DFT results

formula	space group	functional	remark	result
tetragonal Zn<sub>3</sub>MgO<sub>4</sub>	I4/mmm, tetragonal	PBEsol+D3(BJ)	doubtful: it includes the strain energy of another functional's geometry	formation energy -1.76 eV per atom
WSi2	Fddd	PBEsol	-	softest optical mode frequency at q = 0 (negative if unstable) 160.5 1/cm